1. single Cu adatom on Cu(111) with 25% of the surface-layer atoms replaced by Zr: transition-state theory on RPBE with r2SCAN+rVV10's prefactor (remark: not checked against measurements; the added element's arrangement is assumed; the prefactor is assumed, and may be tenfold off) Γ_ex per path for adatom exchange with a surface atom at 25 °C 11000 s⁻¹, Γ_ex per path for adatom exchange with a surface atom at 100 °C 620000 s⁻¹, Γ_ex per path for adatom exchange with a surface atom at 250 °C 6.1e+07 s⁻¹, Γ_ex per path for adatom exchange with a surface atom at 400 °C 7.7e+08 s⁻¹
2. amorphous phase of InGaZnO4 (3 K/ps quench), O atom (bonded to 1 In and 3 Zn; 3.34 Å from the defect) at an O vacancy holding one H (charge +1; as H on metal; the missing O was bonded to 2 Ga and 1 Zn; nearest metals Ga at 1.8 Å, Ga at 2.0 Å, Zn at 2.7 Å, Zn at 2.9 Å and Zn at 3.2 Å): LAK on r2SCAN geometries (remark: such values missed their lab check; a learned potential made the glass) ¹⁷O quadrupole coupling constant (C_Q) 0.87 MHz
3. amorphous phase of Si4O5N2, one H2O molecule, at one cell's bottleneck, in a ring of 9 Si, 2 N and 7 O atoms, centred 2.12 Å from the nearest atom of the undisturbed glass, closest contact O to Si 2.03 Å: r2SCAN+rVV10 (remark: not checked against measurements; a learned potential made the glass; for the intact gas, which may also react with the glass; a lower path may be missing; the top is approximate, as no saddle converged) activation energy for permeation, from the gas phase to the top of the easiest path through the glass 0.06 eV, bottleneck energy of the easiest diffusion path through the glass, relative to the most stable site 1.22 eV, ΔZPE (permeation barrier) 0.12 eV
4. an O vacancy in amorphous In-Zn oxide (In:Zn = 1:5), 150-atom sample no. 6, Fermi level at the conduction band minimum, against ½O2: HSE06 (remark: a learned potential made the glass; not checked against measurements) formation energy of the most stable site plus percolation barrier for migration, charge +2 3.08 eV
5. C (space group Fd-3m), interstitial H atom, spin state with total moment 1 μB for defect charge 0 and 0 μB for defect charge -1: r2SCAN (remark: this method missed its lab check) acceptor ionization energy (0/-1) 3.36 eV, (0/-1) defect level below the bottom of the conduction band 1.00 eV
6. amorphous multicomponent oxide with In, Ga and Zn cations in a mole ratio of 3:1:2, In atom (bonded to 5 O at 2.07 to 2.34 Å), pristine, quenched model 6: r2SCAN (remark: such values missed their lab check, which had only other elements; a learned potential made the glass; the sign means little, as η is near 1) quadrupole coupling constant C_Q of ¹¹⁵In 180 MHz, asymmetry η_Q of the quadrupole coupling tensor 0.96
7. the reaction MoO2Br2* + BH2* → MoO2Br* + BH2Br* on Mo(321): r2SCAN+rVV10//rev-vdW-DF2 (remark: this method puts whole depositions too far uphill) reaction energy for separately adsorbed reactants and products 1.09 eV
8. an extra Ru atom in amorphous SiBCN with 8% H, charge +1, mean over cells: HSE06 on r2SCAN geometries (remark: not checked against measurements; the glass is a bond-switching model; the guest binds to a flaw of the glass in some cells; charge or spin leaves the guest in some cells; an electronic state is unsure) migration barrier over 10 Å from the lowest-energy site 3.32 eV
9. polar Pca2_1 Hf0.5Zr0.5O2(001) slab between the (110) faces of two molybdenum electrodes shorted together, film thickness 8 cation layers, ordered cations, bcc Mo constrained to the film's in-plane lattice, abrupt junctions, one domain, P vs. cubic fluorite, top interface fully Y-substituted in its last cation plane and deficient by 1/2 O per cation of that plane, P toward the bottom electrode: r2SCAN+rVV10 (remark: not checked against measurements) E_z in the film (+z along the out-of-plane polarization) -9.6 MV/cm
10. amorphous multicomponent oxide with In, Ga and Zn cations in a mole ratio of 10:1:1, O atom (bonded to 4 In; 3.06 Å from the defect) at interstitial H (charge -1; as a hydroxyl; nearest metals Ga at 2.4 Å, In at 2.8 Å, In at 3.0 Å, In at 3.1 Å and In at 3.1 Å): HSE06 on r2SCAN geometries (remark: such values missed their lab check; a learned potential made the glass; metals trap two of the electrons, and in HSE06 such forms are almost never as stable as charge +1; includes a lasting rearrangement of the glass) ¹⁷O quadrupole coupling constant (C_Q) 3.54 MHz
11. 3C-CSi, I at the C position: G0W0@r2SCAN + r2SCAN relaxation energies (remark: an unsure finite-size correction; not converged with the cell's size; not checked against measurements) (+3/+2) defect level above the top of the valence band 1.43 eV, (+2/+1) defect level above the top of the valence band 1.80 eV
12. amorphous multicomponent oxide with In, Ga and Zn cations in a mole ratio of 3:1:1, In atom (bonded to 6 O; to 5 O without the defect; 2.74 Å from the defect) at interstitial H (charge -1; as a hydroxyl; nearest metals In at 2.7 Å, In at 2.7 Å, In at 3.0 Å, In at 3.3 Å and In at 3.5 Å): r2SCAN (remark: such values missed their lab check, which had only other elements; a learned potential made the glass; it may ionize in a larger cell; metals trap two of the electrons, and in HSE06 such forms are almost never as stable as charge +1) quadrupole coupling constant C_Q of ¹¹⁵In 309 MHz, asymmetry η_Q of the quadrupole coupling tensor 0.41
13. interstitial vanadium inside the layer in free-standing monolayer 2H-WS2: HSE06 thermodynamically stable charge state with the Fermi level at mid-gap 0.00 e, upper end of the range of stable charges 1 e, lower end of the range of stable charges -1 e
14. bare CoSi2(111), ending in a Si-Co-Si trilayer, F atom (bonded to C) of intact adsorbed CF, coverage 0.91 per nm²: r2SCAN ΔSCF on r2SCAN+rVV10 geometries (remark: its lab check passed, but had no case like this; at best metastable, as a reacted form is lower; a bond of the surface opens) F 1s binding energy (referenced to the Fermi level, calibrated to one measured line) 684.80 eV
15. solid Al3(NMe2)3H6, 4 formula units per primitive cell of the P21/c molecular crystal: rev-vdW-DF2 mean bond length ⟨d(Al–N)⟩ 1.957 Å, minimum intermolecular H–H distance 2.21 Å, nearest C–H distance between neighboring molecules 3.00 Å, minimum intermolecular C–C distance 3.73 Å, minimum intermolecular Al–Al distance 4.34 Å
16. Pca2₁ Hf0.5Zr0.5O2 with Mg on 3.12% and W on 3.12% of the cation sites, unstressed, disorder represented by a single Hf15Zr15MgWO64 quasirandom cell: LDA (remark: not checked against measurements) one third of the trace of the optical dielectric tensor 5.38
17. dual cation-doped m-Hf0.5Zr0.5O2 (P21/c) with Gd on 6.25% and Ti on 3.12% of cation sites and charge-compensating vacancies on 1.56% of O sites, unstressed, disorder represented by a single Zr15Hf14Gd2TiO63 quasirandom cell: PBEsol (remark: not checked against measurements) shortest axis of the pseudocubic unit cell 5.144 Å, b_pc (a_pc ≤ b_pc ≤ c_pc) 5.203 Å, longest pseudocubic lattice parameter 5.291 Å
18. rutile TiO2, (101) film at +1% biaxial strain, space group P1: PBEsol (remark: not checked against measurements; its symmetry isn't settled) lowest Γ-point optical phonon frequency (24-atom cell, no LO-TO splitting) 9 cm-1, highest zone-centre optical phonon frequency in the 24-atom cell without LO-TO splitting 783 cm-1
19. clean W(110) surface, reaction Mo(C6H6)2 → C12H11Mo* + H* (by C-H scission), cell footprint 1.13 nm²: RPBE//r2SCAN+rVV10 (remark: r2SCAN+rVV10 missed its lab check on barriers; a structure isn't fully relaxed; crowded by its periodic images) apparent barrier (transition state vs. separated reactants) -0.47 eV
20. AuBaSn3 (space group I4mm), r2SCAN-optimized geometry: r2SCAN + spin-orbit coupling resistivity–mean free path product for transport along a, constant-λ approximation 20.0 ×10⁻¹⁶ Ω m², ρ₀λ product along c (constant mean free path approximation) 82.1 ×10⁻¹⁶ Ω m², ρλ (constant λ, from direction-averaged σ) 26.7 ×10⁻¹⁶ Ω m²
21. freestanding (100)-oriented rutile SnO2 (P42/mnm) film 8 cation layers thick, pristine surface: r2SCAN+rVV10 (remark: the same calculation in HSE06 missed its lab check; the k-mesh can miss a band edge) bulk-referenced ionization potential (average of the two surfaces) 8.38 eV
22. gas-phase dissociative ionization e⁻ + MoMeCl4 → MoMeCl3⁺ + Cl + 2 e⁻: PBE0-D3(BJ)//ωB97X-D3(BJ) (remark: not checked against measurements) thermodynamic energy threshold E_thr at 0 K 10.52 eV
23. clean Ru(0001) surface, (1,3-cyclohexadiene)(p-cymene)ruthenium adsorbed on a full inhibitor layer of aniline (bound by aniline → C6H6N* + ½ H2; 1.9 per nm²), less one molecule per cell,, cell footprint 1.57 nm²: transition-state theory on r2SCAN+rVV10 (remark: not checked against measurements; crowded by its periodic images; with estimated vibrations) Arrhenius parameter E_a of molecular desorption at 250 °C 2.92 eV, log10 of the prefactor of molecular desorption in s⁻¹ at 250 °C 19.7, 150 °C rate constant for desorption as the intact molecule, as log10(k/s⁻¹) -15.1, 250 °C rate constant for desorption as the intact molecule, as log10(k/s⁻¹) -8.4, 350 °C rate constant for desorption as the intact molecule, as log10(k/s⁻¹) -3.9
24. HF adsorbed on fluorinated bixbyite In2O3(111), with 3.4 bridging F per nm², coverage 0.56 per nm², reacted: split into F (on In) and H (on O), 1 F-H bond opened: ωB97M-V//r2SCAN+rVV10 (remark: not checked against measurements; other products may be lower) reaction energy for chemisorption from the gas, with reaction at the surface (negative = exothermic) -1.13 eV
25. Al5Ni2Zr (space group I4/mmm): RPBE (remark: not checked against measurements) squared Drude plasma frequency (ħω_p)² along a 19.9 eV², squared Drude plasma frequency (ħω_p)² along c 7.43 eV²
26. reaction [Mn(H2O)6]²⁺ + HO2⁻ ⇌ [Mn(HO2)(H2O)5]⁺ + H2O in aqueous solution, ligand, in any protonation state: peroxide: PBE0-D3(BJ)/SMD//B3LYP-D4 with no outer waters (remark: the same calculation in ωB97M-V/SMD missed its lab check; the method's mean absolute error on like measurements is 8.8 log units) log10 of the association constant at 25 °C 9.6
27. interstitial C near the interface of SiO2 on the polar faces of 4H-SiC, 4.5 Å into the amorphous SiO2 from interface 2, the C face, (000-1), of 4H-SiC against SiO2, bonded to 1 O + 1 Si at charge +2, bonded to 1 O + 2 Si at charge -2: HSE06 (remark: one site in one model; this method missed its lab check) a_iso (17O, atom with the most spin, q = +1) -29.9 MHz
28. Y-substituted polar orthorhombic Hf0.5Zr0.5O2 with Y on 6.25% of cation sites and 1.56% of the O sites vacant to compensate it, uniform switching through the tetragonal structure, (001) film, ε_biax = -2%, one quasirandom Hf15Zr15Y2O63 cell: r2SCAN+rVV10 (remark: not checked against measurements) ferroelectric switching barrier 44.9 meV per formula unit, E_reversed − E_initial (dopants fixed in place) 18.5 meV per formula unit, half the switched polarization along c 54.1 μC cm⁻²
29. reaction IrF4(g) + e⁻ → IrF3⁻(g) + F(g): CCSD(T)//ωB97X-D3(BJ) (remark: not checked against measurements; a ground state's spin is unsure) thermodynamic energy threshold E_thr at 0 K 0.79 eV
30. wurtzite GaN with Mg on 16.7% of the cation sites and Ti on 16.7% of the cation sites, (0001) film at -2% biaxial strain, one quasi-random Ga32Mg8Ti8N48 cell: r2SCAN (remark: not checked against measurements) c-axis longitudinal speed of sound under open-circuit conditions 8.02 km/s
31. amorphous Si3N4 with 4.3 NH2 and 4.3 NH per nm², reaction Mo(MeCp)(CO)2(NO) → Mo(MeCp)(CO)(NO)* + CO (Mo(MeCp)(CO)2(NO) = dicarbonyl(methylcyclopentadienyl)(nitrosyl)molybdenum), 1.16 nm² cell: HSE06-D3(BJ)//r2SCAN+rVV10 (remark: r2SCAN+rVV10 missed its lab check on barriers; its edge-sharing tetrahedra may be unusually reactive; one patch of a glass that a learned potential made; the slab has a lower form) barrier height measured from the adsorbed state 1.28 eV, apparent barrier (transition state vs. separated reactants) 0.28 eV
32. clean Pt(111) surface, one impact of a neutral 6.8 eV Xe atom, approach at 45° from perpendicular, extrapolated incoming path passing two first-layer Pt atoms at 0.88 and 1.29 Å, target temperature 0 K, depth increasing inward from the highest host atom: r2SCAN molecular dynamics (remark: one trajectory, not a mean) E_k(slab) after 119.5 fs 0.90 eV, E_k(slab) after 143 fs 2.32 eV, E_k(slab) after 202.8 fs 1.47 eV, E_k(slab) after 232.1 fs 1.17 eV, E_k(slab) after 261.4 fs 1.26 eV, E_k(slab) after 320.4 fs 1.61 eV